First-principles data

diffusion of tin atoms along the Σ9 coincidence-site-lattice symmetric tilt boundary (221)[1$\bar{1}$0] in fcc rhodium; DFT-r2SCAN (remark: this method missed its lab check); migration barrier of the pair of substitutional Sn and a vacancy on Rh sites (along [1-10]) 1.54 eV; migration barrier of the pair of substitutional Sn and a vacancy on Rh sites (along [11-4]) 1.84 eV; migration barrier of the Sn interstitial or interstitialcy (along [1-10]) 0.95 eV; migration barrier of the Sn interstitial or interstitialcy (along [11-4]) 1.48 eV